Compound	Space group	Method	Bulk modulus [GPa]
LiFe₆Ge₆	#191	r²SCAN	125
dichromium carbide	#60	r²SCAN	139